Calculations on As on Te's site next to interstitial H in zinc-blende CdTe (space group F-43m) (charge 0, atom: Cd with 1 As at 2.62 Å and 3 Te at 2.86 to 2.87 Å, 2.6 Å from the defect) with HSE06 ΔSCF on r2SCAN geometries (remark: such values missed their lab check, which had only other elements) yield a Cd 3d core-electron binding energy shift (ΔCEBE) relative to the pristine lattice of -0.19 eV.